## Mn4WTi (F-43m, No. 216)
r2SCAN results
E_f: 0.15 eV atom⁻¹

## MnLiPO (Pmma, No. 51)
r2SCAN results
E_f: -1.34 eV atom⁻¹